First-principles data

We ran r2SCAN on RbCo$_5$In$_6$ (P6/mmm, #191) and found that its mass density is 7.43 g cm⁻³, its formation energy with respect to competing phases is 248 meV per atom, its cohesion energy is 3.09 eV per atom and its density of states at the Fermi energy is 0.47 per eV per atom.
We ran r2SCAN on Au$_4$Ti$_5$N$_4$ (R$\bar{3}$m, #166) (plane: (0 0 1), along: 1 0 0) and found that its τ$_{ideal}$ on (001) along [100] is 2.1 GPa and its γ at τ$_{max}$ is 5 %.
When roquesite (CuInS$_2$) is calculated with PBE, the mass density is 4.61 g cm⁻³, the cohesion energy is 3.48 eV per atom and the density of states at the Fermi energy is 0.00 per eV per atom. When it is measured, the density is 4.75 g/cm³ (chalcopyrite).
We ran PBE on Cr$_2$B (I4/mcm, #140) and found that its modulus of elasticity in shear is 187 GPa and its elastic modulus is 463 GPa.
When Ba$_3$W$_2$O$_9$ (R$\bar{3}$c, #167) is calculated with r2SCAN, the mass density is 7.36 g cm⁻³, the formation energy with respect to competing phases is 0 meV per atom and the cohesion energy is 6.32 eV per atom.
We ran r2SCAN on HgFe(SCN)$_4$ (I$\bar{4}$, #82) and found that its magnetization M is 0.00 μB per atom.
When KAcTc$_2$O$_6$ (P4/mmm, #123) is calculated with r2SCAN+rVV10, the formation energy per atom is -2.39 eV per atom.
When NaSn$_3$ (I4$_1$32, #214) is calculated with r2SCAN, the formation energy per atom is 0.03 eV per atom.
We ran PET-OMat, anharmonic (SCPH) (on a structure that the potential relaxed and DFT didn't) on CaCu(CO$_3$)$_2$ (P$\bar{1}$, #2) (temperature: 300) and found that its minimum static SCPH frequency in the supercell at 300 K with a machine-learning interatomic potential is 40 cm^-1, its static ω of the softest cell-doubling phonon (T = 300 K, SCPH, ML potential) is 46 cm^-1, its static ω(Γ) of the lowest optical mode, if IR-active, at T = 300 K (SCPH, MLIP) is 40 cm^-1, its SCPH anharmonicity score at 300 K computed with a machine-learned interatomic potential is 0.26, its vibrational free energy at 300 K from SCPH with a machine-learned potential is 70.5 meV per atom and its SCPH stabilisation temperature with a machine-learned force field is 0.0 K.
When CsHgOF (P2$_1$/m, #11) is calculated with HSE06, the calculated bandgap energy is 3.99 eV.
We ran r2SCAN+rVV10 on Au$_2$AsS$_2$ (C2/m, #12) and found that its magnetization M is 0.00 μB per atom.
When half-Heusler NaMgP (F-43m) is calculated with HSEsol, the magnetization M is 0.00 μB per atom.
We ran PBEsol on KN3 (R-3m) and found that its formation energy per atom is -0.21 eV per atom. In experiments on KN3 (I4/mcm), the formation enthalpy is -0.33 kcal/mol.
When Ni19O20 (P-3m1) is calculated with r2SCAN+U (remark: the magnetic order is undecided), the magnetization M is 0.10 μB per atom.
We ran r2SCANh on NaSr3TaO6 (R-3c) and found that its calculated bandgap energy is 5.26 eV.
When KAgCl$_2$ (P6$_3$mc, #186) is calculated with r2SCAN+rVV10, the magnetization M is 0.00 μB per atom.
When Rb2PbThF8 (Pm) is calculated with r2SCAN, the calculated bandgap energy is 5.63 eV.
We ran r2SCAN on CsKCaSi$_4$ (P2$_1$/m, #11) and found that its calculated bandgap energy is 1.75 eV.
We ran r2SCAN+U on KFe$_2$(PO$_4$)$_2$ (P2$_1$/c, #14) and found that its average volume per atom is 12.6 Å^3/atom.
We ran an optimally tuned hybrid with spin-orbit coupling on NaCu$_2$InI$_6$ (C2, #5) and found that its calculated bandgap energy is 2.12 eV.
When NpCu$_2$Ge$_2$ (I4/mmm, #139) is calculated with PBE, the average volume per atom is 17.2 Å^3/atom.
When Na$_5$VO$_4$(SO$_4$) (P$\bar{4}$2m, #111) is calculated with r2SCAN, the average volume per atom is 15.2 Å^3/atom.
When Ti$_2$WC$_3$ (Immm, #71) is calculated with r2SCAN, the average volume per atom is 10.1 Å^3/atom.
When K$_2$Cd$_3$As$_4$ (Ibam, #72) is calculated with HSE06, the calculated bandgap energy is 0.00 eV.